| compound | space group | theory | remark | one-third of the trace of the high-frequency dielectric tensor | n∞ (orientational average) |
|---|---|---|---|---|---|
| In2GaAlO6 | R-3 | GGA-PBEsol | - | 4.589 | 2.142 |
| Na2ScSbSe4 | P2/m, monoclinic | GGA-PBEsol | doubtful | 9.582 | 3.095 |